DFT results

The F_i defect in Pt5Ge (C2/m) was studied in DFT-LDA (remark: with one Pt atom pushed out of its site), where its binding energy of one added F atom equals -0.99 eV and its volume that one added F atom takes up equals 15.3 Å³. Interstitial F in Hf2GaC (P63/mmc) was studied in r2SCAN meta-GGA, where its binding energy of one added F atom equals 3.57 eV, its volume that one added F atom takes up equals 5.7 Å³ and its change of the cell's net moment with one F atom added equals 0.00 μB. The F_i defect in Hg2BeTe3 (Cmc21) was studied in r2SCAN+rVV10 (remark: may include the filling of a band), where its binding energy of one added F atom equals 3.01 eV. The F_i defect in MoNi2Rh (Pmm2) was studied in r2SCAN meta-GGA, where its binding energy of one added F atom equals -0.38 eV, its volume that one added F atom takes up equals 11.4 Å³ and its change of the cell's net moment with one F atom added equals 1.3 μB. Interstitial F in Zr3O (R32) was studied in r2SCAN meta-GGA, where its binding energy of one added F atom equals 3.94 eV, its volume that one added F atom takes up equals 3.6 Å³ and its change of the cell's net moment with one F atom added equals 0.00 μB. The F_i defect in monoclinic CoGe was studied in r2SCAN meta-GGA, where its binding energy of one added F atom equals 1.14 eV, its volume that one added F atom takes up equals 11.9 Å³ and its change of the cell's net moment with one F atom added equals 0.52 μB. Interstitial F in NbRhP (Pnma) was studied in r2SCAN meta-GGA, where its binding energy of one added F atom equals -0.23 eV, its volume that one added F atom takes up equals 14.2 Å³ and its change of the cell's net moment with one F atom added equals 0.00 μB. Within r2SCAN+rVV10, the F_i defect in In4As3P (P-43m) (remark: may include the filling of a band) is found to have a binding energy of one added F atom of 2.48 eV.